DFT results

[r2SCAN] Ga2Se2S (Cc, no. 9): largest linear electro-optic coefficient = 5.66 pm/V, maximum electro-optic figure of merit n³r = 91.0 pm/V, highest n³r normalized by the relative permittivity in the field direction = 7.67 pm/V
[HSE06 with spin–orbit coupling] BaAsSe2 (C2, no. 5), n-type conduction: thermoelectric power at 600 K and a carrier density of 1e+18 cm⁻³ = -554 μV K⁻¹, thermoelectric power at 600 K and a carrier density of 1e+19 cm⁻³ = -358 μV K⁻¹, thermoelectric power at 600 K and a carrier density of 1e+20 cm⁻³ = -175 μV K⁻¹, thermoelectric power at 600 K and a carrier density of 1e+21 cm⁻³ = -58 μV K⁻¹